Computed values

an isolated pair of neutral Mg and Cs atoms, lowest electronic state found, head-on collision, by centre-of-mass energy by scalar-relativistic ωB97M-V (remark: not checked against measurements) -> internuclear separation at closest approach for E = 1 eV 2.900 angstrom, internuclear separation at closest approach for E = 3 eV 2.354 angstrom, internuclear separation at closest approach for E = 10 eV 1.834 angstrom, internuclear separation at closest approach for E = 30 eV 1.454 angstrom, internuclear separation at closest approach for E = 100 eV 1.065 angstrom, internuclear separation at closest approach for E = 300 eV 0.790 angstrom
O–Y pair (neutral atoms, isolated), energies in the center-of-mass system, collision at zero impact parameter, lowest state found by scalar-relativistic LDA (remark: not checked against measurements) -> internuclear separation at closest approach for E = 1000 eV 0.4292 angstrom, internuclear separation at closest approach for E = 3000 eV 0.2792 angstrom
Br–Au pair (neutral atoms, isolated), energies in the center-of-mass system, collision at zero impact parameter, lowest state found by scalar-relativistic PBE0 (remark: not checked against measurements) -> internuclear separation at closest approach for E = 1000 eV 0.699 angstrom, internuclear separation at closest approach for E = 3000 eV 0.513 angstrom
Zr–In pair (neutral atoms, isolated), energies in the center-of-mass system, collision at zero impact parameter, lowest state found by scalar-relativistic LDA (remark: not checked against measurements) -> internuclear separation at closest approach for E = 1000 eV 0.693 angstrom, internuclear separation at closest approach for E = 3000 eV 0.4899 angstrom
Sc–Re pair (neutral atoms, isolated), energies in the center-of-mass system, collision at zero impact parameter, lowest state found by scalar-relativistic LDA (remark: not checked against measurements) -> internuclear separation at closest approach for E = 300 eV 0.836 angstrom, internuclear separation at closest approach for E = 1000 eV 0.619 angstrom, internuclear separation at closest approach for E = 3000 eV 0.4419 angstrom
Al–Cd pair (neutral atoms, isolated), energies in the center-of-mass system, collision at zero impact parameter, lowest state found by scalar-relativistic ωB97M-V (remark: not checked against measurements) -> internuclear separation at closest approach for E = 1 eV 2.144 angstrom, internuclear separation at closest approach for E = 3 eV 1.909 angstrom, internuclear separation at closest approach for E = 10 eV 1.593 angstrom, internuclear separation at closest approach for E = 30 eV 1.297 angstrom, internuclear separation at closest approach for E = 100 eV 1.012 angstrom, internuclear separation at closest approach for E = 300 eV 0.775 angstrom
H–He pair (neutral atoms, isolated), energies in the center-of-mass system, collision at zero impact parameter, lowest state found by scalar-relativistic PBE0 (remark: not checked against measurements) -> internuclear separation at closest approach for E = 1 eV 1.223 angstrom, internuclear separation at closest approach for E = 3 eV 0.835 angstrom, internuclear separation at closest approach for E = 10 eV 0.4755 angstrom, internuclear separation at closest approach for E = 30 eV 0.2845 angstrom, internuclear separation at closest approach for E = 100 eV 0.1503 angstrom, internuclear separation at closest approach for E = 300 eV 0.0712 angstrom
O–La pair (neutral atoms, isolated), energies in the center-of-mass system, collision at zero impact parameter, lowest state found by scalar-relativistic r²SCAN (remark: not checked against measurements) -> internuclear separation at closest approach for E = 300 eV 0.698 angstrom, internuclear separation at closest approach for E = 1000 eV 0.4753 angstrom
Mn–As pair (neutral atoms, isolated), energies in the center-of-mass system, collision at zero impact parameter, lowest state found by scalar-relativistic CCSD(T) (remark: not checked against measurements; less sure, as one determinant describes the pair poorly) -> internuclear separation at closest approach for E = 30 eV 1.284 angstrom, internuclear separation at closest approach for E = 100 eV 1.014 angstrom
W–Au pair (neutral atoms, isolated), energies in the center-of-mass system, collision at zero impact parameter, lowest state found by scalar-relativistic ωB97M-V (remark: not checked against measurements; lacks spin-orbit coupling, which matters here) -> internuclear separation at closest approach for E = 1 eV 2.005 angstrom, internuclear separation at closest approach for E = 3 eV 1.911 angstrom, internuclear separation at closest approach for E = 10 eV 1.731 angstrom, internuclear separation at closest approach for E = 30 eV 1.507 angstrom, internuclear separation at closest approach for E = 100 eV 1.242 angstrom, internuclear separation at closest approach for E = 300 eV 1.008 angstrom
an isolated pair of neutral Pd and Cd atoms, lowest electronic state found, head-on collision, by centre-of-mass energy by scalar-relativistic LDA (remark: not checked against measurements) -> internuclear separation at closest approach for E = 1 eV 1.965 angstrom, internuclear separation at closest approach for E = 3 eV 1.867 angstrom, internuclear separation at closest approach for E = 10 eV 1.687 angstrom, internuclear separation at closest approach for E = 30 eV 1.472 angstrom, internuclear separation at closest approach for E = 100 eV 1.202 angstrom, internuclear separation at closest approach for E = 300 eV 0.947 angstrom
V–Re pair (neutral atoms, isolated), energies in the center-of-mass system, collision at zero impact parameter, lowest state found by scalar-relativistic MP2 (remark: not checked against measurements; lacks spin-orbit coupling, which matters here) -> internuclear separation at closest approach for E = 100 eV 1.029 angstrom
Li–Hg pair (neutral atoms, isolated), energies in the center-of-mass system, collision at zero impact parameter, lowest state found by scalar-relativistic MP2 (remark: not checked against measurements) -> internuclear separation at closest approach for E = 1 eV 2.039 angstrom, internuclear separation at closest approach for E = 3 eV 1.733 angstrom, internuclear separation at closest approach for E = 10 eV 1.373 angstrom, internuclear separation at closest approach for E = 30 eV 1.073 angstrom, internuclear separation at closest approach for E = 100 eV 0.785 angstrom, internuclear separation at closest approach for E = 300 eV 0.555 angstrom
Rb–Tc pair (neutral atoms, isolated), energies in the center-of-mass system, collision at zero impact parameter, lowest state found by scalar-relativistic Hartree-Fock (remark: not checked against measurements) -> internuclear separation at closest approach for E = 3 eV 2.305 angstrom, internuclear separation at closest approach for E = 10 eV 1.819 angstrom, internuclear separation at closest approach for E = 30 eV 1.484 angstrom, internuclear separation at closest approach for E = 100 eV 1.167 angstrom, internuclear separation at closest approach for E = 300 eV 0.911 angstrom, internuclear separation at closest approach for E = 1000 eV 0.651 angstrom
an isolated pair of neutral Mo and Bi atoms, lowest electronic state found, head-on collision, by centre-of-mass energy by scalar-relativistic MP2 (remark: not checked against measurements) -> internuclear separation at closest approach for E = 300 eV 1.002 angstrom, internuclear separation at closest approach for E = 1000 eV 0.749 angstrom, internuclear separation at closest approach for E = 3000 eV 0.547 angstrom
Rb–Xe pair (neutral atoms, isolated), energies in the center-of-mass system, collision at zero impact parameter, lowest state found by scalar-relativistic r²SCAN (remark: not checked against measurements) -> internuclear separation at closest approach for E = 1 eV 2.826 angstrom, internuclear separation at closest approach for E = 3 eV 2.469 angstrom, internuclear separation at closest approach for E = 10 eV 2.066 angstrom, internuclear separation at closest approach for E = 30 eV 1.689 angstrom, internuclear separation at closest approach for E = 100 eV 1.286 angstrom, internuclear separation at closest approach for E = 300 eV 0.970 angstrom
Br–Zr pair (neutral atoms, isolated), energies in the center-of-mass system, collision at zero impact parameter, lowest state found by scalar-relativistic MP2 (remark: not checked against measurements; less sure, as one determinant describes the pair poorly) -> internuclear separation at closest approach for E = 1 eV 1.858 angstrom
Mn–Cd pair (neutral atoms, isolated), energies in the center-of-mass system, collision at zero impact parameter, lowest state found by scalar-relativistic ωB97M-V (remark: not checked against measurements) -> internuclear separation at closest approach for E = 1 eV 2.385 angstrom, internuclear separation at closest approach for E = 3 eV 2.062 angstrom, internuclear separation at closest approach for E = 10 eV 1.706 angstrom, internuclear separation at closest approach for E = 30 eV 1.405 angstrom, internuclear separation at closest approach for E = 100 eV 1.089 angstrom, internuclear separation at closest approach for E = 300 eV 0.831 angstrom
an isolated pair of neutral Tc atoms, lowest electronic state found, head-on collision, by centre-of-mass energy by scalar-relativistic PBE0 (remark: not checked against measurements) -> internuclear separation at closest approach for E = 1000 eV 0.679 angstrom, internuclear separation at closest approach for E = 3000 eV 0.4811 angstrom
Cr–Zn pair (neutral atoms, isolated), energies in the center-of-mass system, collision at zero impact parameter, lowest state found by scalar-relativistic ωB97M-V (remark: not checked against measurements) -> internuclear separation at closest approach for E = 1000 eV 0.525 angstrom, internuclear separation at closest approach for E = 3000 eV 0.3699 angstrom
H–Mg pair (neutral atoms, isolated), energies in the center-of-mass system, collision at zero impact parameter, lowest state found by scalar-relativistic CCSD(T) (remark: not checked against measurements) -> internuclear separation at closest approach for E = 1000 eV 0.0998 angstrom
system of two uncharged B atoms in free space, energies in the center-of-mass system, collision at zero impact parameter, lowest state found by scalar-relativistic ωB97M-V (remark: not checked against measurements) -> internuclear separation at closest approach for E = 1 eV 1.161 angstrom, internuclear separation at closest approach for E = 3 eV 1.101 angstrom, internuclear separation at closest approach for E = 10 eV 0.957 angstrom, internuclear separation at closest approach for E = 30 eV 0.730 angstrom, internuclear separation at closest approach for E = 100 eV 0.4663 angstrom, internuclear separation at closest approach for E = 300 eV 0.2989 angstrom
Fe–Cs pair (neutral atoms, isolated), energies in the center-of-mass system, collision at zero impact parameter, lowest state found by scalar-relativistic r²SCAN (remark: not checked against measurements) -> internuclear separation at closest approach for E = 1 eV 2.108 angstrom, internuclear separation at closest approach for E = 3 eV 1.895 angstrom, internuclear separation at closest approach for E = 10 eV 1.621 angstrom, internuclear separation at closest approach for E = 30 eV 1.373 angstrom, internuclear separation at closest approach for E = 100 eV 1.096 angstrom, internuclear separation at closest approach for E = 300 eV 0.865 angstrom
an isolated pair of neutral Se and Bi atoms, lowest electronic state found, head-on collision, by centre-of-mass energy by scalar-relativistic Hartree-Fock (remark: not checked against measurements) -> internuclear separation at closest approach for E = 300 eV 0.964 angstrom, internuclear separation at closest approach for E = 1000 eV 0.713 angstrom, internuclear separation at closest approach for E = 3000 eV 0.518 angstrom
Be–Ge pair (neutral atoms, isolated), energies in the center-of-mass system, collision at zero impact parameter, lowest state found by scalar-relativistic MP2 (remark: not checked against measurements) -> internuclear separation at closest approach for E = 1000 eV 0.3066 angstrom, internuclear separation at closest approach for E = 3000 eV 0.1855 angstrom
an isolated pair of neutral Cl and Pb atoms, lowest electronic state found, head-on collision, by centre-of-mass energy by scalar-relativistic ωB97M-V (remark: not checked against measurements) -> internuclear separation at closest approach for E = 300 eV 0.867 angstrom, internuclear separation at closest approach for E = 1000 eV 0.624 angstrom, internuclear separation at closest approach for E = 3000 eV 0.4355 angstrom
an isolated pair of neutral Zn and Mo atoms, lowest electronic state found, head-on collision, by centre-of-mass energy by scalar-relativistic CCSD(T) (remark: not checked against measurements) -> internuclear separation at closest approach for E = 1 eV 2.148 angstrom, internuclear separation at closest approach for E = 3 eV 1.939 angstrom, internuclear separation at closest approach for E = 10 eV 1.643 angstrom, internuclear separation at closest approach for E = 30 eV 1.356 angstrom, internuclear separation at closest approach for E = 100 eV 1.067 angstrom, internuclear separation at closest approach for E = 300 eV 0.825 angstrom
an isolated pair of neutral Tc and Pd atoms, lowest electronic state found, head-on collision, by centre-of-mass energy by scalar-relativistic r²SCAN (remark: not checked against measurements; r2SCAN's free Tc atom has a configuration that isn't the lowest in CCSD(T)) -> internuclear separation at closest approach for E = 1 eV 1.829 angstrom, internuclear separation at closest approach for E = 3 eV 1.752 angstrom, internuclear separation at closest approach for E = 10 eV 1.594 angstrom, internuclear separation at closest approach for E = 30 eV 1.380 angstrom, internuclear separation at closest approach for E = 100 eV 1.135 angstrom, internuclear separation at closest approach for E = 300 eV 0.914 angstrom
an isolated pair of neutral Ne and S atoms, lowest electronic state found, head-on collision, by centre-of-mass energy by scalar-relativistic LDA (remark: not checked against measurements) -> internuclear separation at closest approach for E = 1 eV 1.950 angstrom, internuclear separation at closest approach for E = 3 eV 1.552 angstrom, internuclear separation at closest approach for E = 10 eV 1.245 angstrom, internuclear separation at closest approach for E = 30 eV 1.006 angstrom, internuclear separation at closest approach for E = 100 eV 0.771 angstrom, internuclear separation at closest approach for E = 300 eV 0.575 angstrom
He–Ca pair (neutral atoms, isolated), energies in the center-of-mass system, collision at zero impact parameter, lowest state found by scalar-relativistic MP2 (remark: not checked against measurements) -> internuclear separation at closest approach for E = 1 eV 1.915 angstrom, internuclear separation at closest approach for E = 3 eV 1.514 angstrom, internuclear separation at closest approach for E = 10 eV 1.175 angstrom, internuclear separation at closest approach for E = 30 eV 0.862 angstrom, internuclear separation at closest approach for E = 100 eV 0.558 angstrom, internuclear separation at closest approach for E = 300 eV 0.3671 angstrom
N–Ru pair (neutral atoms, isolated), energies in the center-of-mass system, collision at zero impact parameter, lowest state found by scalar-relativistic MP2 (remark: not checked against measurements) -> internuclear separation at closest approach for E = 1 eV 1.225 angstrom, internuclear separation at closest approach for E = 3 eV 1.193 angstrom, internuclear separation at closest approach for E = 10 eV 1.112 angstrom, internuclear separation at closest approach for E = 30 eV 0.984 angstrom, internuclear separation at closest approach for E = 100 eV 0.803 angstrom, internuclear separation at closest approach for E = 300 eV 0.627 angstrom
Cl–Zr pair (neutral atoms, isolated), energies in the center-of-mass system, collision at zero impact parameter, lowest state found by scalar-relativistic LDA (remark: not checked against measurements) -> internuclear separation at closest approach for E = 1 eV 1.676 angstrom, internuclear separation at closest approach for E = 3 eV 1.626 angstrom, internuclear separation at closest approach for E = 10 eV 1.499 angstrom, internuclear separation at closest approach for E = 30 eV 1.308 angstrom, internuclear separation at closest approach for E = 100 eV 1.038 angstrom, internuclear separation at closest approach for E = 300 eV 0.791 angstrom